With r2SCAN+rVV10, we obtain for the (100) facet of orthorhombic CdTeO$_{3}$ (space group Pbca) a surface energy σ of 0.5 J m-2.
Calculations on the (01-18) surface of Mg3H4O (space group R-3m) with r2SCAN+rVV10 yield a surface energy σ of 0.7 J m-2.
With r2SCAN, we obtain for the (110) surface of BaGa2SiS6 (space group P1) a surface energy σ of 0.5 J m-2.
With r2SCAN, we obtain for the (311) facet of half-Heusler TaIrGe (remark: may be polar) a surface energy σ of 2.8 J m-2.
With r2SCAN, we obtain for the (001) facet of tetragonal Hf-Ni compound Hf$_{2}$Ni (space group I4/mcm) (spin-paired calculation) a surface energy σ of 2.2 J m-2.
Calculations on the (211) facet of cubic Ca-Lu-Pd compound Ca$_{7}$LuPd$_{8}$ (space group Pm$\bar{3}$m) with r2SCAN yield a surface energy σ of 0.9 J m-2.
Calculations on the (11-20) surface of BaSr2SbN (space group P63/mmc) with r2SCAN yield a surface energy σ of 0.8 J m-2.
With r2SCAN, we obtain for the (102) surface of Zr6RuOs2 (space group I4/mcm) a surface energy σ of 2.0 J m-2.